Simulation summary

At the hybrid DFT (HSE06) level, V_Si near the nitrided SiO2/4H-SiC interface on the polar faces (3.2 Å into the 4H-SiC from interface 1, the Si face, (0001), of 4H-SiC against nitrided SiO2, at a site bonded to 4 C) (remark: one site in one model; the defect moves or rebonds away from this site; a broken-symmetry spin state) shows a net spin moment (charge state 0) of 0.00 μB, a shortest distance across the vacancy, C-C (charge state 0) of 1.56 Å and a largest Hirshfeld spin of one atom, on C (charge state 0) of 0.48 μB.